{"compound": "Ca6Sc2O9", "space_group": "P-31m", "method": "r²SCAN", "shear elastic modulus [GPa]": 77, "E [GPa]": 189}
{"compound": "ordered Mg0.5Hg0.5Te", "space_group": "Pmc21, no. 26", "method": "r²SCAN+rVV10", "shear elastic modulus [GPa]": 13, "E [GPa]": 34}